Calculated properties

| Compound | Space group | Theory | Remark | Result |
|---|---|---|---|---|
| In6P3BiSb2 | P3m1 | PBEsol | - | second-order elastic constant C44 18.73 GPa; Poisson's ratio from the Hill-averaged bulk and shear moduli 0.311; polycrystalline P-wave velocity 3.716 km/s; aggregate shear-wave velocity VS 1.946 km/s; elastic Debye temperature θD 207.8 K |
| tetragonal AgMgSn | I4mm, no. 107 | PBEsol | - | second-order elastic constant C44 6.06 GPa; intraband plasma frequency ωp (isotropic average) 8.170 eV; unscreened plasma energy in the basal plane 8.461 eV; intraband plasma energy for polarisation parallel to the c axis 7.555 eV; (ρλ)_avg over directions 9.161 10⁻¹⁶ Ω m²; product of resistivity and electron mean free path in the ab plane 8.827 10⁻¹⁶ Ω m² |
| Ir4PtAl5 | P4/mmm | PET-MAD-S 1.6 (machine-learned potential) | doubtful: it relaxed to a cell whose proportions differ from the given one's by over 8% | second-order elastic constant C44 123.7 GPa; Poisson's ratio from the Hill-averaged bulk and shear moduli 0.308; polycrystalline P-wave velocity 4.808 km/s; aggregate shear-wave velocity VS 2.530 km/s; elastic Debye temperature θD 352.3 K |
| tetragonal GaAl4N5 | I-4, no. 82 | PBEsol | - | second-order elastic constant C44 172.1 GPa; maximum phonon frequency at Γ (simulation cell) 717.4 cm-1; Poisson's ratio from the Hill-averaged bulk and shear moduli 0.255; estimated Vickers hardness (empirical correlation) 17.48 GPa; polycrystalline P-wave velocity 9.553 km/s; aggregate shear-wave velocity VS 5.476 km/s |